We ran DFT-r2SCAN on RuTi3Zr2 (R-3m) (remark: metallic, and in good metals electrons carry most of the heat) and found that its Pugh ratio (K/G) is 2.75, its longitudinal wave speed cL is 5.54 km s⁻¹, its transverse acoustic velocity is 2.74 km s⁻¹, its mean sound speed is 3.08 km s⁻¹, its θD is 349 K and its minimum lattice thermal conductivity is 0.89 W/(m·K).

We ran DFT-r2SCAN on ZnMg (Cmcm) (remark: metallic, and in good metals electrons carry most of the heat) and found that its Pugh ratio (K/G) is 1.67, its longitudinal wave speed cL is 4.96 km s⁻¹, its transverse acoustic velocity is 2.86 km s⁻¹, its mean sound speed is 3.18 km s⁻¹, its θD is 363 K and its minimum lattice thermal conductivity is 0.87 W/(m·K).

When La2AsP (P4/mmm) is calculated with r²SCAN+rVV10, the Pugh ratio (K/G) is 1.60, the longitudinal wave speed cL is 4.96 km s⁻¹, the transverse acoustic velocity is 2.89 km s⁻¹, the mean sound speed is 3.21 km s⁻¹, the θD is 312 K and the minimum lattice thermal conductivity is 0.64 W/(m·K).

We ran DFT-r2SCAN on Al5Pd4Mn (P4/mmm) (remark: metallic, and in good metals electrons carry most of the heat) and found that its Pugh ratio (K/G) is 2.70, its longitudinal wave speed cL is 5.54 km s⁻¹, its transverse acoustic velocity is 2.76 km s⁻¹, its mean sound speed is 3.10 km s⁻¹, its θD is 381 K and its minimum lattice thermal conductivity is 1.0 W/(m·K).

We ran r²SCAN+rVV10 on CdCu2GeTe3S (Cm) and found that its Pugh ratio (K/G) is 2.51, its longitudinal wave speed cL is 3.94 km s⁻¹, its transverse acoustic velocity is 2.01 km s⁻¹, its mean sound speed is 2.25 km s⁻¹, its θD is 227 K and its minimum lattice thermal conductivity is 0.51 W/(m·K).

When NbCo2Ru (P4/mmm) is calculated with DFT-r2SCAN (remark: metallic, and in good metals electrons carry most of the heat), the Pugh ratio (K/G) is 1.81, the longitudinal wave speed cL is 6.09 km s⁻¹, the transverse acoustic velocity is 3.43 km s⁻¹, the mean sound speed is 3.82 km s⁻¹, the θD is 481 K and the minimum lattice thermal conductivity is 1.3 W/(m·K).

We ran DFT-r2SCAN on ZnP (Pbca) and found that its Pugh ratio (K/G) is 1.56, its longitudinal wave speed cL is 5.84 km s⁻¹, its transverse acoustic velocity is 3.44 km s⁻¹, its mean sound speed is 3.81 km s⁻¹, its θD is 440 K and its minimum lattice thermal conductivity is 1.1 W/(m·K).

We ran DFT-r2SCAN on GaPtCa2O6 (P21/c) (remark: metallic, and in good metals electrons carry most of the heat) and found that its Pugh ratio (K/G) is 2.38, its longitudinal wave speed cL is 6.56 km s⁻¹, its transverse acoustic velocity is 3.40 km s⁻¹, its mean sound speed is 3.81 km s⁻¹, its θD is 506 K and its minimum lattice thermal conductivity is 1.5 W/(m·K).

When ZnBa2Sb2 (Cmc21) is calculated with r²SCAN+rVV10, the Pugh ratio (K/G) is 1.88, the longitudinal wave speed cL is 3.31 km s⁻¹, the transverse acoustic velocity is 1.85 km s⁻¹, the mean sound speed is 2.06 km s⁻¹, the θD is 185 K and the minimum lattice thermal conductivity is 0.36 W/(m·K).

We ran DFT-r2SCAN on SnV3 (Pm-3n) and found that its Pugh ratio (K/G) is 1.58, its longitudinal wave speed cL is 5.52 km s⁻¹, its transverse acoustic velocity is 3.24 km s⁻¹, its mean sound speed is 3.59 km s⁻¹, its θD is 425 K and its minimum lattice thermal conductivity is 1.1 W/(m·K). Experimentally, it has a Debye temperature of 360 K (A15).

When C6H10N4O4 (P-1) is calculated with r²SCAN+rVV10, the Pugh ratio (K/G) is 2.07, the longitudinal wave speed cL is 4.21 km s⁻¹, the transverse acoustic velocity is 2.28 km s⁻¹, the mean sound speed is 2.55 km s⁻¹, the θD is 372 K and the minimum lattice thermal conductivity is 1.2 W/(m·K).

When SrNiCuAl5 (Imm2) is calculated with DFT-r2SCAN (remark: metallic, and in good metals electrons carry most of the heat), the Pugh ratio (K/G) is 1.31, the longitudinal wave speed cL is 6.44 km s⁻¹, the transverse acoustic velocity is 3.96 km s⁻¹, the mean sound speed is 4.37 km s⁻¹, the θD is 500 K and the minimum lattice thermal conductivity is 1.2 W/(m·K).

We ran r²SCAN+U on CaCrSi4O10 (P4/ncc) and found that its Pugh ratio (K/G) is 2.82, its longitudinal wave speed cL is 7.33 km s⁻¹, its transverse acoustic velocity is 3.60 km s⁻¹, its mean sound speed is 4.04 km s⁻¹, its θD is 512 K and its minimum lattice thermal conductivity is 1.5 W/(m·K).

When Zn11NiMg (C2/m) is calculated with DFT-r2SCAN (remark: metallic, and in good metals electrons carry most of the heat), the Pugh ratio (K/G) is 4.57, the longitudinal wave speed cL is 4.13 km s⁻¹, the transverse acoustic velocity is 1.70 km s⁻¹, the mean sound speed is 1.92 km s⁻¹, the θD is 235 K and the minimum lattice thermal conductivity is 0.71 W/(m·K).

When V2CoNi2O8 (Cmce) is calculated with r²SCAN+U, the Pugh ratio (K/G) is 2.05, the longitudinal wave speed cL is 6.90 km s⁻¹, the transverse acoustic velocity is 3.75 km s⁻¹, the mean sound speed is 4.19 km s⁻¹, the θD is 564 K and the minimum lattice thermal conductivity is 1.6 W/(m·K).

When MgAs2 (I4122) is calculated with DFT-r2SCAN, the Pugh ratio (K/G) is 2.08, the longitudinal wave speed cL is 4.18 km s⁻¹, the transverse acoustic velocity is 2.26 km s⁻¹, the mean sound speed is 2.53 km s⁻¹, the θD is 260 K and the minimum lattice thermal conductivity is 0.58 W/(m·K).

We ran DFT-r2SCAN on ZrHfSi (Ima2) (remark: metallic, and in good metals electrons carry most of the heat) and found that its Pugh ratio (K/G) is 1.36, its longitudinal wave speed cL is 5.64 km s⁻¹, its transverse acoustic velocity is 3.44 km s⁻¹, its mean sound speed is 3.80 km s⁻¹, its θD is 424 K and its minimum lattice thermal conductivity is 0.98 W/(m·K).

When La3AsS6 (Cmc21) is calculated with r²SCAN+rVV10, the Pugh ratio (K/G) is 2.47, the longitudinal wave speed cL is 4.14 km s⁻¹, the transverse acoustic velocity is 2.12 km s⁻¹, the mean sound speed is 2.38 km s⁻¹, the θD is 236 K and the minimum lattice thermal conductivity is 0.52 W/(m·K).

We ran DFT-r2SCAN on CuPt5Pd2 (I4/mmm) (remark: metallic, and in good metals electrons carry most of the heat) and found that its Pugh ratio (K/G) is 3.28, its longitudinal wave speed cL is 4.34 km s⁻¹, its transverse acoustic velocity is 2.02 km s⁻¹, its mean sound speed is 2.27 km s⁻¹, its θD is 276 K and its minimum lattice thermal conductivity is 0.78 W/(m·K).

When Sc3AuO (P4/mbm) is calculated with DFT-r2SCAN (remark: metallic, and in good metals electrons carry most of the heat), the Pugh ratio (K/G) is 1.63, the longitudinal wave speed cL is 5.72 km s⁻¹, the transverse acoustic velocity is 3.33 km s⁻¹, the mean sound speed is 3.69 km s⁻¹, the θD is 431 K and the minimum lattice thermal conductivity is 1.1 W/(m·K).

We ran DFT-r2SCAN on Cu4PdCa (F-43m) (remark: metallic, and in good metals electrons carry most of the heat) and found that its Pugh ratio (K/G) is 2.44, its longitudinal wave speed cL is 4.77 km s⁻¹, its transverse acoustic velocity is 2.45 km s⁻¹, its mean sound speed is 2.75 km s⁻¹, its θD is 336 K and its minimum lattice thermal conductivity is 0.91 W/(m·K).

We ran DFT-r2SCAN on YCuF5 (C2/c) and found that its Pugh ratio (K/G) is 2.72, its longitudinal wave speed cL is 5.56 km s⁻¹, its transverse acoustic velocity is 2.76 km s⁻¹, its mean sound speed is 3.10 km s⁻¹, its θD is 379 K and its minimum lattice thermal conductivity is 1.0 W/(m·K).

We ran DFT-r2SCAN on AlY5 (C2/m) (remark: metallic, and in good metals electrons carry most of the heat) and found that its Pugh ratio (K/G) is 1.59, its longitudinal wave speed cL is 4.37 km s⁻¹, its transverse acoustic velocity is 2.56 km s⁻¹, its mean sound speed is 2.84 km s⁻¹, its θD is 271 K and its minimum lattice thermal conductivity is 0.54 W/(m·K).

When CuCo3Sc2 (R-3m) is calculated with DFT-r2SCAN (remark: metallic, and in good metals electrons carry most of the heat), the Pugh ratio (K/G) is 2.43, the longitudinal wave speed cL is 5.55 km s⁻¹, the transverse acoustic velocity is 2.86 km s⁻¹, the mean sound speed is 3.20 km s⁻¹, the θD is 395 K and the minimum lattice thermal conductivity is 1.1 W/(m·K).